compound & symmetry & system & method & remark & result \\
\hline
BN & F-43m & Cl on N's site, charge +2 & r²SCAN + T-matrix & not checked against measurements; the defect's scattering is probably a little low; a charged defect's resonance can depend on the cell's size & lowest resonant phonon-scattering frequency (sharp or broad, from the scattering phase shifts) 12 THz \\
H-terminated Ge(111) (one H per surface Ge atom) & - & ordered monolayer of the alkyne C14H26 (Ge-H* + R-C≡CH → Ge-CH=CHR*, R = dodecyl) & BEEF-vdW on rev-vdW-DF2 geometries & not checked against measurements; a small difference, which magnifies errors & reaction energy per added molecule (on going from 3.61 to 4.81 per nm², negative if favourable) -2.5 eV \\
V_O+H complex in a-InGaO with In:Ga = 1:2 & - & charge -1, with H bonded to Ga at 1.72 Å, Ga at 1.75 Å, and 2.48 Å from the nearest O & r2SCAN & a learned potential made the glass; this method's wavenumbers just missed their lab check & highest harmonic wavenumber of H 1614 cm-1; Bader charge of H -0.50 e \\
indium gallium zinc oxide & R3m, no. 160 & cerium dopant on an indium site (CeIn), ordered model, charge +1, no free-carrier scattering, 1e20 defects/cm³ & HSE06 (partly with r²SCAN force constants) + T-matrix and Boltzmann transport & the same calculation in r2SCAN missed its lab check on dopants that give free carriers; the real, disordered material conducts heat much less well & mean phonon-defect scattering rate from the mass change alone (0.5 THz) 0.00074 ns⁻¹; mean phonon-defect scattering rate from the mass change alone (1 THz) 0.012 ns⁻¹; mean phonon-defect scattering rate from the mass change alone (1.5 THz) 0.076 ns⁻¹; mean phonon-defect scattering rate from the mass change alone (2 THz) 0.29 ns⁻¹; mean phonon-defect scattering rate from the mass change alone (3 THz) 9.1 ns⁻¹; mean phonon-defect scattering rate from the mass change alone (4 THz) 5.9 ns⁻¹ \\
O-deficient site (V_O) with added N close to the a-ZrO2/a-SiO2 interface & - & 0.3 Å into the amorphous ZrO2 from interface 1 & HSE06 & one site in one model; a lower structure may be missing; the defect moves or rebonds away from this site; includes a wider rearrangement of the stack; not checked against measurements & binding energy (positive if bound) relative to a free N atom (charge +2 before and after) 1.30 eV \\
the gas-phase ligand exchange MoI4 + Zn(C2H5)2 → Mo(C2H5)I3 + Zn(C2H5)I & - & - & transition-state theory with Eckart tunneling on PBE0-D3(BJ)//ωB97X-D3(BJ) & not checked against measurements; overstated, as the saddle lies below the reactants & log10 of the rate constant in cm³ molecule⁻¹ s⁻¹ (100 °C, high-pressure limit) -13.9; log10 of the rate constant in cm³ molecule⁻¹ s⁻¹ (200 °C, high-pressure limit) -14.3; log10 of the rate constant in cm³ molecule⁻¹ s⁻¹ (300 °C, high-pressure limit) -14.5; log10 of the rate constant in cm³ molecule⁻¹ s⁻¹ (400 °C, high-pressure limit) -14.7 \\
gaseous HfCl(NMe2) & - & name: chloro(dimethylamido)hafnium & G0W0@ωB97X-D3(BJ)//ωB97X-D3(BJ) & not checked against measurements; the spin-orbit correction may lower a closed shell slightly too much & binding energy of occupied level 7 (counted from the highest, with levels of like energy grouped) 13.7 eV; binding energy of occupied level 8 (counted from the highest, with levels of like energy grouped) 14.5 eV; binding energy of occupied level 9 (counted from the highest, with levels of like energy grouped) 15.7 eV; binding energy of occupied level 10 (counted from the highest, with levels of like energy grouped) 16.2 eV; binding energy of occupied level 11 (counted from the highest, with levels of like energy grouped) 20.5 eV; binding energy of occupied level 12 (counted from the highest, with levels of like energy grouped) 23.4 eV \\
clean (001)-oriented monoclinic HfO2 surface & - & F atom (bonded to 2 Hf of the surface; F-surface Hf 2.06 to 2.16 Å) of reacted ClF3 (split into ClF (on O) and 2 × F (on Hf)), coverage 0.95 per nm² & PBEsol ΔSCF on r²SCAN+rVV10 geometries & its lab check passed, but had no case like this; the surface is metastable, as it has a lower form; other products may be lower & core-level F 1s binding energy (from the vacuum level of the adsorbate-free surface, calibrated to one measured line) 690.45 eV \\
amorphous SiO2 with 4.1 OH per nm² & - & etch step (*O)3SiF + HF(g) + MeOH(g) → (*O)2SiF2 + *OH + CH3OH(g) (HF breaking the Si-O back bond, with MeOH as the proton's relay), at the Si that starts bonded to F at 1.58, O at 1.60, O at 1.61 and O at 1.63 Å, whose 1.63 Å bond breaks, 1.45 nm² cell & transition-state theory on r²SCAN+rVV10 & this method missed its lab check on barriers; one patch of a glass that a learned potential made; one site of one small amorphous model; the reference surface relaxed to a lower form; the surface is metastable, as it has a lower form & log10 of the rate constant of crossing the barrier in s⁻¹ (from the adsorbed state, 25 °C) 1.0; log10 of the rate constant of crossing the barrier in s⁻¹ (from the adsorbed state, 250 °C) 5.6; log10 of the rate constant of crossing the barrier in s⁻¹ (from the adsorbed state, 600 °C) 8.1 \\
Hf_Si near the HfO2/Si(001) interface & - & 8.1 Å into the Si from interface 2, the lower (001) face of Si against HfO2, at a site bonded to 4 Si & r2SCAN & one site in one model; one charge is only metastable; includes a wider rearrangement of the stack; its depth differs with its charge & transition level above valence band of Si (+2/+1) -0.07 eV; transition level above valence band of Si (+2/0) -0.30 eV; transition level above valence band of Si (+1/0) -0.52 eV \\
a Si vacancy near the interface of nitrided SiO2 on the polar faces of 4H-SiC & - & 1.3 Å into the 4H-SiC from interface 2, the C face, (000-1), of 4H-SiC against nitrided SiO2, at a site bonded to 2 C + 2 N & HISS & one site in one model; shallow levels aren't counted; the defect moves or rebonds away from this site; includes a wider rearrangement of the stack & stable charge with the Fermi level at the VBM of 4H-SiC 2 e; stable charge with the Fermi level at the CBM of 4H-SiC -3 e \\
amorphous Al2O3 on amorphous InGaZnO4 & - & O vacancy with added N (charge +5; 3.5 Å into the amorphous InGaZnO4 from the interface; nearest its centre are N at 0.0 Å, O at 1.2 Å and O at 1.2 Å) in a stack & PBEsol on HSE06 geometries & atoms' shifts narrowly missed their lab check; one small model of the interface; includes a wider rearrangement of the stack; an unsure alignment; atoms move off their sites; the defect has rebonded away from its first site & initial-state In 3d binding-energy shift caused by the defect (one atom 3.1 Å from the defect's centre, the lower in value of 2 sorts there) 1.26 eV; initial-state In 3d binding-energy shift caused by the defect (one atom 3.1 Å from the defect's centre, the higher in value of 2 sorts there) 1.32 eV; initial-state O 1s binding-energy shift caused by the defect (one atom 3.3 Å from the defect's centre, the lower in value of 2 sorts there) 0.27 eV; initial-state O 1s binding-energy shift caused by the defect (one atom 3.3 Å from the defect's centre, the higher in value of 2 sorts there) 0.61 eV; initial-state Zn 2p binding-energy shift caused by the defect (one atom 3.4 Å from the defect's centre) 0.46 eV; initial-state O 1s binding-energy shift caused by the defect (one atom 3.5 Å from the defect's centre) 0.69 eV \\
a single Ag adatom on bare InAs(110) & - & - & transition-state theory on r²SCAN+rVV10 & this method missed its lab check on barriers; the program warned about an electronic state & rate per path of hopping in the second easiest direction (25 °C) 0.0030 s⁻¹; rate per path of hopping in the second easiest direction (100 °C) 2.6 s⁻¹; rate per path of hopping in the second easiest direction (250 °C) 5900 s⁻¹; rate per path of hopping in the second easiest direction (400 °C) 430000 s⁻¹ \\
alpha-Al2O3 & R-3c & La on Al's site next to La on Al's site, charge +1, spin 1/2, about C1 symmetry, nucleus: Al with 6 O at 1.80 to 2.01 Å, 1.96 Å from the atom with the most spin & PBEsol on HSE06 geometries & the isotropic part lacks core polarization & isotropic ²⁷Al hyperfine coupling a -11.6 MHz; axial ²⁷Al hyperfine coupling b (A∥ = a + 2b) 0.56 MHz \\
ordered Hf0.5Zr0.5O2 & Pc, no. 7 & fluorine dopant on an oxygen site paired with an aluminum dopant on a zirconium site (FO–AlZr), polar orthorhombic phase, Hf and Zr in alternate (001) planes, charge -1, spin 1/2, on the O site with 1 Hf and 2 Zr at a mean 2.11 Å, about C1 symmetry, nucleus: Hf with 7 O at 2.05 to 2.25 Å, 3.44 Å from the atom with the most spin & HSE06 & - & net spin on the atom (in its Voronoi cell) 0.016 electrons; net s spin on the atom (in its PAW sphere) 0.001 electrons; net d spin on the atom (in its PAW sphere) 0.014 electrons \\
single Pd atom adsorbed on Cu(110) & - & - & transition-state theory on RPBE with r²SCAN+rVV10's prefactor & the same calculation in r2SCAN+rVV10 missed its lab check on barriers & rate per path of hopping in the easiest direction (25 °C) 4.6e+06 s⁻¹; rate per path of hopping in the easiest direction (100 °C) 6.3e+07 s⁻¹; rate per path of hopping in the easiest direction (250 °C) 1.2e+09 s⁻¹; rate per path of hopping in the easiest direction (400 °C) 6.5e+09 s⁻¹ \\
wurtzite AlN & P63mc & Zn on Al's site next to a vacancy of Al, net spin 3 μB at charge +1 and 2 μB at charge 0 & DD-r²SCAN & the same atoms are lower as another defect; the spin is unsure; may be a broken-symmetry spin state; from an extrapolated curve; such barriers missed their lab check, and real ones can be far lower & classical capture barrier from the configuration-coordinate curves (hole capture at charge 0) 0.05 eV \\
single Sb atom adsorbed on Ru(10-10) & - & - & PBEsol & the same calculation in r2SCAN+rVV10 missed its lab check on barriers & hopping diffusion barrier in the easiest direction 0.380 eV; hopping diffusion barrier in the second easiest direction 1.214 eV \\
CdF2(111) surface & - & reaction Cd* + 2 F* + 2 Ga(NMe2)3(g) → Cd vacancy + Cd(NMe2)2(g) + 2 GaF(NMe2)2(g) at a top Cd atom (originally bonded to 7 F), 1.50 nm² cell & r²SCAN+rVV10 & this method missed its lab check on which materials etch & overall reaction energy per atom removed 4.64 eV \\
zinc-blende ZnS & - & vacancy on the sulfur sublattice paired with a silver dopant on a zinc site (VS–AgZn), charge -1, atom: S with 3 Zn at 2.29 to 2.31 Å and 1 Ag at 2.75 Å, 2.2 Å from the defect & r2SCAN & - & Bader charge of S (ground state) -0.92 e; change in the Bader charge of S (from the perfect crystal) 0.02 e \\
reaction of SiF4 with (CH3)2NNH2 to form SiF3NHN(CH3)2 and HF in the gas phase & - & - & transition-state theory with Eckart tunneling on ωB97M-V//ωB97X-D3(BJ) & this method missed its lab check on rates & log10 of the rate constant in cm³ molecule⁻¹ s⁻¹ (100 °C, high-pressure limit) -28.6; log10 of the rate constant in cm³ molecule⁻¹ s⁻¹ (200 °C, high-pressure limit) -25.7; log10 of the rate constant in cm³ molecule⁻¹ s⁻¹ (300 °C, high-pressure limit) -23.7; log10 of the rate constant in cm³ molecule⁻¹ s⁻¹ (400 °C, high-pressure limit) -22.3 \\
amorphous Ta2O5 & - & reaction Ta-O + HCl → Ta-Cl + H-O of one molecule with one Ta-O bond, at the bond with the lowest transition state found & rev-vdW-DF2 on r²SCAN+rVV10 geometries & barely checked against measurements; a learned potential made the glass; probably about 0.2 eV too low, to judge by coupled cluster on molecules; the search is unsure in glasses with a metal; the molecule may have easier ways to react; the attacked bond doesn't fully break; a higher saddle may lie on the way & activation barrier (from the molecule's lowest state beside the bond) 0.27 eV \\
amorphous indium gallium zinc oxide with an atomic ratio of In:Ga:Zn = 10:1:1 & - & O atom (bonded to 3 In; 2.74 Å from the defect) at an O vacancy holding one H (charge -1; as H on metal; the missing O was bonded to 4 In; nearest metals In at 2.0 Å, In at 2.0 Å, In at 2.5 Å, In at 2.5 Å and Zn at 3.4 Å) & r2SCAN & not checked against measurements; a learned potential made the glass; it may ionize in a larger cell; metals trap two of the electrons, and in HSE06 such forms are almost never as stable as charge +1; without the cell's charged background, about 0.2 eV higher per unit of positive charge; with the core hole its sign may differ & initial-state O 1s binding-energy shift (relative to its element's mean in the defect-free film) -0.27 eV; initial-state O 1s binding-energy shift (relative to the same atom without the defect) 0.21 eV \\
gas-phase abstraction Rh(EtCp)(chd) + H → Rh(cyclo[CH2CHCHCHCHCH])(EtCp) + H2 & - & chd: 1,3-cyclohexadiene & PBE0-D3(BJ)//ωB97X-D3(BJ) & the same calculation in ωB97M-V missed its lab check on transition metals' reaction enthalpies & reaction enthalpy at 298 K -81.0 kJ/mol \\